Simulation summary

We ran r2SCAN+rVV10, from the Fermi surface on La₃TiSb₅ in P6₃/mcm and found that its mean plasma frequency is 3.07 eV. When SrNi₃Ge₂ in P6₃/mmc is calculated with r2SCAN+rVV10, from the Fermi surface, the mean plasma frequency is 4.89 eV. When BaMgGe2 in Pnma is calculated with PBEsol, from the Fermi surface, the mean plasma frequency is 2.29 eV. When KHf₂S₄ in P2/m is calculated with r2SCAN+rVV10, from the Fermi surface, the mean plasma frequency is 3.04 eV. We ran r2SCAN+rVV10, from the Fermi surface on La₂Ge₂I in P6₃/mmc and found that its mean plasma frequency is 3.23 eV. When NaReO₃ in Pm3̄m is calculated with PBEsol, from the Fermi surface, the mean plasma frequency is 6.15 eV. When Ga2Ti7O6 in C2/m is calculated with r2SCAN+rVV10, from the Fermi surface, the mean plasma frequency is 1.93 eV. When CaPtCd2 in Pnma is calculated with r2SCAN, from the Fermi surface, the mean plasma frequency is 3.85 eV. We ran r2SCAN+rVV10, from the Fermi surface on La3Ac3B2N7 in Cm and found that its mean plasma frequency is 1.38 eV. When Ba₃Hg₁₀In in Immm is calculated with r2SCAN+rVV10, from the Fermi surface, the mean plasma frequency is 2.98 eV. When Y₃H₂S₂ in R3̄m is calculated with r2SCAN, from the Fermi surface, the mean plasma frequency is 4.43 eV. We ran r2SCAN+rVV10, from the Fermi surface on Hf₃Ni₂Ge₃ in Cmcm and found that its mean plasma frequency is 3.20 eV. When HgZn₃ in P6₃/mmc is calculated with r2SCAN, from the Fermi surface, the mean plasma frequency is 8.26 eV. When Pd₃As in I4̄ is calculated with r2SCAN, from the Fermi surface, the mean plasma frequency is 2.62 eV. We ran PBE, from the Fermi surface on Y₅Si₃ in P6₃/mcm and found that its mean plasma frequency is 1.69 eV. When ThRh₃Ga₂ in P6/mmm is calculated with r2SCAN+rVV10, from the Fermi surface, the mean plasma frequency is 4.73 eV. When antiperovskite Sc₃InB is calculated with r2SCAN, from the Fermi surface, the mean plasma frequency is 2.81 eV. When ScMoC2 in Cmcm is calculated with r2SCAN, from the Fermi surface, the mean plasma frequency is 2.25 eV. We ran r2SCAN+rVV10, from the Fermi surface on CuTh2Te6 in Pm and found that its mean plasma frequency is 3.78 eV. We ran r2SCAN, from the Fermi surface on Cs₂Lu₃Zn₅Ge₅ in P3m1 and found that its mean plasma frequency is 2.76 eV. When K2RhP2 in Cmcm is calculated with r2SCAN+rVV10, from the Fermi surface, the mean plasma frequency is 2.25 eV. We ran r2SCAN, from the Fermi surface on Mo₈P₅ in Pm and found that its mean plasma frequency is 2.92 eV. When Ni3P-type Ta₃Ge is calculated with r2SCAN, from the Fermi surface, the mean plasma frequency is 1.66 eV. We ran r2SCAN, from the Fermi surface on LiSc₃O₄ in Pm3̄m and found that its mean plasma frequency is 5.62 eV. We ran r2SCAN+rVV10, from the Fermi surface on Zr₃O in R3̄c and found that its mean plasma frequency is 2.12 eV. When ScMn₂B₄ in Immm is calculated with r2SCAN, from the Fermi surface, the mean plasma frequency is 2.90 eV. We ran r2SCAN+rVV10, from the Fermi surface on Y₂Ga₃Ge₃ in Amm2 and found that its mean plasma frequency is 5.07 eV. When LiBaGe₂ in Pnma is calculated with r2SCAN+rVV10, from the Fermi surface, the mean plasma frequency is 2.91 eV. When Lu2ZrSb2 in Pnma is calculated with r2SCAN+rVV10, from the Fermi surface, the mean plasma frequency is 2.32 eV. We ran r2SCAN+rVV10, from the Fermi surface on CaIn₂ in P6₃/mmc and found that its mean plasma frequency is 2.11 eV. We ran r2SCAN+rVV10, from the Fermi surface on In₂MoS₂ in P3m1 and found that its mean plasma frequency is 5.29 eV. When KIr₂P₂ in I4/mmm is calculated with r2SCAN, from the Fermi surface, the mean plasma frequency is 3.54 eV.